Computed values

* NaTl₂CrCl₆(101̄0) slab (P3̄m1), 6.0 Å thick: GGA-PBEsol electron affinity χ 4.1 eV
* HfSi₂ (C2/c): r2SCAN meta-GGA N(E) within ~0.4 eV of EF 0.241 states/eV per atom
* Pt3Bi4Te2 (P31m), (10-10) surface, 18.3 Å film: HISS (remark: doubtful: it includes the strain energy of another functional's geometry) E_surf 0.6 J/m2
* V₅Se₂S₂(001) slab (C2/m), 6.4 Å thick: r2SCAN+D3(BJ) (remark: doubtful) work function Φ 3.7 eV